- GaAs, gallium-site platinum (PtGa), charge -2, spin 1/2, about Cs symmetry, nucleus: As with 3 Ga at 2.40 to 2.43 Å and 1 Pt at 2.41 Å, 2.41 Å from the atom with the most spin, mean of 2 alike: r2SCAN on HSE06 geometries (remark: the isotropic part lacks core polarization; in a test radical the isotropic part was over 25% off the all-electron value) ⁷⁵As isotropic hfcc 46.4 MHz, ⁷⁵As anisotropic HFCC (A∥ − A_iso)/2 11.6 MHz